Calculated properties

With MACE-MPA-0 (machine-learned potential), we obtain for Hf4CuZn in No. 123 a formation energy of -0.17 eV/atom.
Calculations on NbRh4Al5 in No. 123 with HSE yield a formation energy of -1.16 eV/atom.
With MACE-MPA-0 (machine-learned potential), we obtain for LiBaSeH in No. 129 a formation energy of -1.07 eV/atom.
With PET-OMAD-S (machine-learned potential), we obtain for Ti3Mo5 in No. 115 a formation energy of -0.13 eV/atom.
Calculations on K2ScSbTe2S2 in No. 10 with SevenNet-0+D3(BJ) (machine-learned potential) yield a formation energy of -1.06 eV/atom.
Calculations on Ca2Zn2SiGe in P-6m2 with r²SCAN yield a formation energy of -0.57 eV/atom.
With PET-MAD-S 1.6 (machine-learned potential), we obtain for LaZn2GaGe in No. 44 a formation energy of -0.55 eV/atom.
Calculations on TaZr2 in No. 65 with PET-OMat-S (machine-learned potential) yield a formation energy of 0.16 eV/atom.
Calculations on Mo2RuIr5Al4 in I4/mmm with LDA (remark: doubtful: it includes the strain energy of another functional's geometry) yield a formation energy of -0.70 eV/atom.
Calculations on Ag2Cu2TiTe4 in I-42m with r²SCAN+SOC yield a formation energy of -0.35 eV/atom.
With MACE-MPA-0 (machine-learned potential), we obtain for CoNi3Cu2 in P2/m a formation energy of 0.04 eV/atom.
Calculations on HfReSi in No. 189 with LDA yield a formation energy of -0.83 eV/atom.
With GGA-PBEsol, we obtain for HfCuGa2 in No. 123 a formation energy of -0.41 eV/atom.
Calculations on NaZn4As3 in No. 166 with PET-MAD-S 1.6 (machine-learned potential) yield a formation energy of -0.37 eV/atom.
With LDA, we obtain for BaCaW2O8 in No. 119 (remark: doubtful: it includes the strain energy of another functional's geometry) a formation energy of -2.87 eV/atom.
With GGA-PBEsol, we obtain for Hf2Mo in No. 139 a formation energy of -0.01 eV/atom.
Calculations on Nb3CN2 in No. 46 with BEEF-vdW (remark: doubtful: it includes the strain energy of another functional's geometry) yield a formation energy of -0.83 eV/atom.
With r²SCAN, we obtain for CaO3 in Aea2 a formation energy of -1.54 eV/atom.
Calculations on LaPdBi2 in No. 129 with r²SCAN+SOC yield a formation energy of -0.79 eV/atom.
Calculations on ScCo2BSi in No. 107 with TM yield a formation energy of -0.73 eV/atom.
With HSE, we obtain for HfNb3Ru2Zn2 in No. 107 a formation energy of -0.21 eV/atom.
Calculations on Ti2GaP in Cmcm with GGA-PBEsol yield a formation energy of -0.85 eV/atom.
With PET-MAD-S 1.6 (machine-learned potential), we obtain for RbLi2H3 in No. 71 a formation energy of -0.36 eV/atom.
Calculations on CaZn2GaSi in No. 119 with HSE yield a formation energy of -0.24 eV/atom.